Computed values

Task: estimate the r2SCAN result for BaPdSc$_2$O$_6$ [P2$_1$/c].
Answer: formation energy -2.7 eV per atom

Task: estimate the r2SCAN+rVV10 result for Pd2CdPb [Fm-3m].
Answer: density 12.17 g/cm³, energy above competing phases 56 meV/atom, cohesive energy 3.66 eV/atom and states at Fermi level 0.31 per eV per atom

Task: estimate the r2SCAN+rVV10 result for La$_3$MoAs$_5$ [P1].
Answer: density 6.45 g/cm³, energy above competing phases 87 meV/atom, cohesive energy 5.01 eV/atom and states at Fermi level 0.13 per eV per atom

Task: estimate the r2SCAN result for NiAlSi [P-62m].
Answer: centre of the filled Ni d states -2.86 eV